[DFT (PBE)] AgCuF4 in P21/c, no. 14: shortest interatomic distance d_min = 1.859 Å
[DFT (PBEsol)] ordered ScSbSe0.5Te2.5 in Cm, no. 8: shortest interatomic distance d_min = 2.653 Å
[DFT (PBEsol)] GeHfO7Y2 in Cm, no. 8: shortest interatomic distance d_min = 1.748 Å
[DFT (PBE)] ordered PdGe0.5Si0.5 in P21, no. 4: shortest interatomic distance d_min = 2.447 Å
[DFT (PBEsol)] TiSiGe in P2/c: shortest interatomic distance d_min = 2.490 Å
[DFT (PBE)] ordered Hf0.5Ti0.5Si in P21/m, no. 11: shortest interatomic distance d_min = 2.428 Å
[DFT (PBE)] CoPtGeSi in P21: shortest interatomic distance d_min = 2.362 Å
[DFT (PBE)] ordered AgBr0.5I0.5 in C2/m, no. 12: shortest interatomic distance d_min = 2.792 Å
[DFT (LDA)] ordered Ga0.25Al0.75As0.75Sb0.25 in Cm, no. 8: shortest interatomic distance d_min = 2.420 Å
[DFT (PBEsol)] Cu3Ni2 in C2/m, no. 12: shortest interatomic distance d_min = 2.440 Å
[DFT (PBEsol)] Pt2Al9 in P21/c: shortest interatomic distance d_min = 2.512 Å
[DFT (PBE)] arsenopyrite AsFeS (remark: doubtful): shortest interatomic distance d_min = 2.197 Å
[DFT (PBEsol)] Al2B3P5 in Cm, no. 8: shortest interatomic distance d_min = 1.948 Å
[DFT (PBE)] C3GeSi4 in Cm, no. 8: shortest interatomic distance d_min = 1.903 Å
[DFT (PBE)] ordered W0.5Mo0.5Si2 in C2/m, no. 12: shortest interatomic distance d_min = 2.595 Å
[DFT (r2SCAN)] ordered Sr0.5Ca0.5Zn2P2 in C2/m, no. 12: shortest interatomic distance d_min = 2.416 Å